Calculated properties

Zr3TiO8 in I-42m, no. 121, +2% biaxial strain in the (110) plane, other dimensions held by GGA-PBEsol -> harmonic average of the effective mass of holes over crystal directions 1.721 mₑ, ⟨σ_∥⟩ (tension positive) 7.047 GPa